First-principles data

With PBEsol, we obtain for the (10-10) surface of α-Ta2C (space group P-3m1) (10.7 Å film) a vacuum work function of 3.70 eV.